Q: What does LDA give for a neutral Hf antisite on the Ta site (next to 4 Hf, 4 Si and 7 Ta) in HfTa₃Si₂ [Fmm2, orthorhombic] (36-atom host supercell)?
A: The average DOS within approximately ±0.4 eV of the Fermi level is 0.565 states/eV per atom.

Q: What does LDA give for Pt substituting for Al (site 1 of 3) in TiAl2 [Cmmm] (1 in 24)?
A: The average DOS within approximately ±0.4 eV of the Fermi level is 0.510 states/eV per atom.